First-principles data

LDA gives a neutral vacant Nb site (site 1 of 2) in NbSiC2 [P3m1] (32 atoms per supercell) an electronic DOS in a window of about ±0.4 eV centered on the Fermi energy of 0.243 states/eV per atom. SevenNet-0 (machine-learned potential) predicts that CsHSeO4 [P21/c] has a formation energy of -1.2 eV per atom. PBEsol gives Ca2MgCdF8 [Pmm2] a calculated bandgap of 4.6 eV. MACE-MPA-0 (machine-learned potential) predicts that Ca2HfZrS6 [Pmc21] has a polycrystalline transverse sound velocity of 2.505 km s⁻¹ and an elastic-constant Debye temperature TD of 297.4 K. r2SCAN predicts that K substituting for Ag in AgAuF4 [Fmmm] (1 in 4) has a calculated widest gap in the density of states around EF of 1.279 eV and a calculated E_LUMO − E_HOMO of 1.197 eV. SevenNet-l3i5 (machine-learned potential) gives InCu3O2 [R-3m] a formation energy of -0.5 eV per atom. PET-MAD-S 1.6 (machine-learned potential) gives WMo [Cmmm] an atomic volume of 16 Å3/atom. rSCAN predicts that a neutral N vacancy (site 1 of 4) in Ge3Si3N8 [C2] (28-atom cell) has a net spin magnetic moment per cell of 1 μB and a maximum atom-resolved spin moment of 0.172 μB. revTPSS gives Sn substituting for Ga (site 1 of 2) in In2GaN3 [P3m1] (1 in 6) (remark: doubtful: it includes the strain energy of another functional's geometry) a ΔE_sub of 1.0 eV. PBEsol predicts that a (110) slab of TiTaC2 [P4/mmm] (thickness t = 6.6 Å) has a surface energy of 1.8 J m⁻². LDA gives FeRuZnGe [I4/mmm] (remark: doubtful: it includes the strain energy of another functional's geometry) an excess enthalpy over a mechanical mixture of P4/mmm Ru2ZnGe and P4/mmm Fe2ZnGe of 27.21 meV/atom. r2SCAN predicts that Cd-site Sb (site 3 of 4) in Cd6SSe5 [R3] (substituted fraction x = 1/12) has a cell parameter a of 7.502 Å, a c of 21.38 Å, a mean dopant–neighbour distance over the 4 closest atoms of 2.847 Å and a ΔV_atom/V_atom of 2.437 %. HSE06@PBE gives the (100) surface of HfO2 [P42/nmc] (5.3 Å film) an electron affinity χ of 1.6 eV. Experimentally, HfO2 (phase not stated) has an electron affinity of 2.5 eV. WC predicts that the (110) surface of CdO [Fm-3m] (8.3 Å film) (remark: doubtful: it includes the strain energy of another functional's geometry) has a surface energy of 1.4 J m⁻². Experimentally, CdO (Fm-3m) has a mean surface energy of 0.5 J/m² (rough surface enthalpy from heat of dissolution of powder, heat of solution calorimetry). SevenNet-0 (machine-learned potential) predicts that MgCd2Zn3O6 [R3] has an atomic volume of 14 Å3/atom. PBE predicts that NbAl [P-6m2] has a formation energy of -0.2 eV per atom. PBEsol gives ordered Mg0.5Cd0.5Te [Cm] a cell parameter a of 7.929 Å, a lattice constant b of 4.578 Å, a c of 7.905 Å, a density of 4.814 g/cm³, a mean NN distance of 2.794 Å and a mean nearest-neighbour (NN) distance of cadmium for a coordination number of 4 of 2.812 Å. HSE06@PBE predicts that a two-dimensional structure of InS [P63/mmc] (3 monolayers) has an IP of 6.5 eV. PBE gives the (001) surface of KO4Cl [Pnma] (7.4 Å film) an IP of 7.4 eV. PBE+D3 gives a neutral Zn self-interstitial in ordered Mg0.5Zn0.5SnO3 [R3] (40-atom simulation cell, with respect to the elemental phases) (remark: doubtful: it includes the strain energy of another functional's geometry) a defect formation enthalpy ΔHf of 2.7 eV. PBE predicts that NiPdMn2 [I4/mmm] (remark: not the ground state) has a calculated bandgap of 0.0 eV. rev-vdW-DF2 predicts that a two-dimensional structure of FeOCl [Pmmn] (thickness 1 layer) (remark: not the ground state) has a mean NN distance of 2.049 Å, a thickness d from the bottommost to the topmost atom of 5.158 Å, a cell parameter a of 3.251 Å and a lattice constant b of 3.732 Å. PBE predicts that a neutral vacant Ti site (site 1 of 2) in KLaTi2O6 [Cm] (30 atoms per supercell) has a calculated widest gap in the density of states around EF of 1.784 eV and a calculated E_LUMO − E_HOMO of 0.000 eV. WC gives PbSe [Cmcm] a calculated min. direct gap of 0.670 eV. When PbSe (rocksalt, Fm-3m) is measured, the smallest direct gap is 0.29 eV (300 K).